Calculated properties

trigonal MnKRbCl6 (P312) | r2SCAN+U+rVV10 | net magnetic moment 0.33 μB per atom
monoclinic HfRb2Cl4F2 (C2/m) | r2SCAN+SOC | valence spin splitting 0.00 meV | valence spin splitting coefficient α 0.00 eV Å | conduction spin splitting 0.00 meV | conduction spin splitting coefficient α 0.00 eV Å
hexagonal GaMnTaC (P6_3mc) | r²SCAN | reflectance (450 nm) 49 % | reflectance (550 nm) 52 % | reflectance (633 nm) 51 % | reflectance (650 nm) 51 %
Mg3ZnSn3 (Cmmm) | r²SCAN | states at the Fermi level 0.37 per eV per atom
monoclinic SnMnCu2Te2Se2 (C2) | r2SCAN+rVV10 | elastic constant (C46) -0.7 GPa
orthorhombic KMoO6As (Pnma) | r²SCAN | r2SCAN gap without the coupling 3.08 eV
monoclinic Ru2Tm5 (C2/c) | r²SCAN | permittivity at 633 nm (ε1) 3.5 | permittivity at 633 nm (ε2) 21
tetragonal AuAg2Mg3 (P4/mmm) | r²SCAN (remark: metallic, and in good metals electrons carry most of the heat) | electronic thermal conductivity by Wiedemann Franz at 300 K 140 W/(m K) | bulk over shear modulus 2.27 | longitudinal sound speed 4.02 km/s | transverse sound speed 2.12 km/s | mean sound speed 2.37 km/s | Debye temperature 270 K | minimum lattice thermal conductivity 0.67 W/(m K)
C16H11N3 (P-1) | r2SCAN+rVV10 | calculated band gap 3.17 eV
C16H20N2OS (P-1) | r2SCAN+rVV10 | electron mass (at 13° from a) 3.6 m_e | electron mass (at 13° from the normal to the ac plane) 16 m_e
monoclinic InCu2Pd6 (C2/m) | r²SCAN | colour CIELAB (L*) 84 | colour CIELAB (a*) 0.00 | colour CIELAB (b*) 4 | colour CIELAB (C*) 4
cubic Ir5CuS8 (F-43m) | r²SCAN | mean Bader charge (Cu) 0.57 e | mean Bader charge (Ir) 0.56 e | mean Bader charge (S) -0.42 e
hexagonal In3Pt2PdSc3 (P-62m) | r²SCAN | colour CIELAB (L*) 80 | colour CIELAB (a*) 0.00 | colour CIELAB (b*) 9 | colour CIELAB (C*) 9
Sc4SeS5 (C2/m) | r²SCAN | elastic constant (C44) 37.1 GPa | elastic constant (C55) 23.7 GPa | elastic constant (C66) 37.3 GPa | elastic constant (C15) -5.6 GPa | elastic constant (C25) -6.0 GPa | elastic constant (C35) -12.2 GPa
orthorhombic Ga2PtMg (Cmcm) | r²SCAN | reflectance (450 nm) 50 % | reflectance (550 nm) 58 % | reflectance (633 nm) 64 % | reflectance (650 nm) 65 %
triclinic C22H16N2O12 (P-1) | r2SCAN+rVV10 | mean Bader basin volume (C) 8.9 Å³ | mean Bader basin volume (H) 3.8 Å³ | mean Bader basin volume (O) 15.9 Å³ | mean Bader basin volume (N) 12.4 Å³
tetragonal Rh2SrSiAs (I4mm) | r²SCAN | elastic constant (C11) 189 GPa | elastic constant (C12) 62.3 GPa | elastic constant (C13) 56.3 GPa | elastic constant (C33) 74.6 GPa | elastic constant (C44) 67.5 GPa | elastic constant (C66) 80.0 GPa
tetragonal FeNiMg30O32 (P4/mmm) | r2SCAN+U | bulk modulus 168 GPa
monoclinic TaCrLa2N5 (P2_1) | r²SCAN | mean electron effective mass 0.85 electron masses
Sr3Fe3N5 (P-1) | r²SCAN | electrons per atom (filled shells, Fe 3d) 6.2 | band centre from the valence band top (filled shells, Fe 3d) -3.70 eV | electrons per atom (filled shells, N 2p) 4.5 | band centre from the valence band top (filled shells, N 2p) -3.29 eV
triclinic SrMgMnP2O8 (P-1) | r2SCAN+U shifted to the HSE06 gap | refractive index at 589 nm (at 27° from b) 1.67 | refractive index at 589 nm (at 30° from c) 1.68 | refractive index at 589 nm (at 49° from a) 1.69
tetragonal OsPb2LiO6 (I4/m) | r²SCAN | volume 12.4 Å³ per atom
monoclinic Ba6As2PTe (P2_1/c) | r2SCAN+rVV10 | formation energy -1.31 eV per atom
orthorhombic Ga3Rh2Y (Cmcm) | r²SCAN | mean Bader basin volume (Y) 16.1 Å³ | mean Bader basin volume (Rh) 19.8 Å³ | mean Bader basin volume (Ga) 15.7 Å³
BaSi6ON8 (Imm2) | r²SCAN | electrons per atom (filled shells, N 2p) 4.6 | band centre from the valence band top (filled shells, N 2p) -3.46 eV
tetragonal Sn2AgRhLa (P4/nmm) | r²SCAN | resistivity times mean free path along worst axis 27.5 ×10⁻¹⁶ Ω m²
triclinic C12H30N4O4 (P-1) | r2SCAN+rVV10 | electrons per atom (filled shells, C 2p) 2.8 | band centre from the valence band top (filled shells, C 2p) -3.97 eV | electrons per atom (filled shells, H 1s) 0.7 | band centre from the valence band top (filled shells, H 1s) -4.78 eV | electrons per atom (filled shells, O 2p) 4.8 | band centre from the valence band top (filled shells, O 2p) -2.86 eV
monoclinic C6H18N2O10Te2V2 (P2_1/c) | r2SCAN+SOC | valence spin splitting 0.00 meV | valence spin splitting coefficient α 0.00 eV Å | conduction spin splitting 0.00 meV | conduction spin splitting coefficient α 0.00 eV Å
orthorhombic ZnSrBaO3 (Cmcm) | HSE | calculated band gap 3.81 eV
monoclinic Ba6O3NF2 (C2/m) | r²SCAN | plasma frequency 2.73 eV | rms Fermi velocity 5.66 ×10⁵ m/s | resistivity times mean free path 38.1 ×10⁻¹⁶ Ω m² | lowest plasma frequency 2.56 eV | highest plasma frequency 2.96 eV | resistivity times mean free path along best axis 32.9 ×10⁻¹⁶ Ω m²
orthorhombic ZnAuCuRh (Pmmm) | r²SCAN | plasma frequency 5.27 eV | rms Fermi velocity 5.10 ×10⁵ m/s | resistivity times mean free path 10.5 ×10⁻¹⁶ Ω m² | lowest plasma frequency 4.92 eV | highest plasma frequency 5.59 eV | resistivity times mean free path along best axis 10.3 ×10⁻¹⁶ Ω m²
Na2CaMnCl6 (R3) | r2SCAN+U+rVV10 | hole mass (in the ab plane) 8.0 m_e | hole mass (along c) 5.5 m_e